Calculated properties

Q: What does r2SCAN+rVV10 give for Ba2PdTiO6 (#225)?
A: The shear modulus is 105 GPa and the Young's modulus is 262 GPa.

Task: estimate the r2SCAN+rVV10 result for Sc4SnSe3 (#139).
Answer: shear modulus 50 GPa and Young's modulus 126 GPa

Task: estimate the r2SCAN meta-GGA result for Zr2NbN3 (#139).
Answer: shear modulus 144 GPa and Young's modulus 368 GPa

Task: estimate the r2SCAN meta-GGA result for ZrO2 (#60).
Answer: shear modulus 63 GPa and Young's modulus 164 GPa
Measurements on ZrO2 (monoclinic, P21/c) find a shear modulus of 97 GPa (polycrystal, extrapolated to zero porosity). Measurements on ZrO2 (phase not stated) find a Young's modulus of 200 GPa (ceramic, in tension).

Q: What does DFT (PBEsol) give for LiSr3NbO6 (#167)?
A: The shear modulus is 51 GPa and the Young's modulus is 132 GPa.

Task: estimate the r2SCAN+rVV10 result for Pb2TeO5 (C2/c).
Answer: shear modulus 37 GPa and Young's modulus 97 GPa

Q: What does r2SCAN meta-GGA give for ordered Sr0.5Ca0.5Er3Ir7Si7 (#99)?
A: The shear modulus is 86 GPa and the Young's modulus is 205 GPa.

Task: estimate the r2SCAN+rVV10 result for HfNb3S2 (P4mm).
Answer: shear modulus 59 GPa and Young's modulus 148 GPa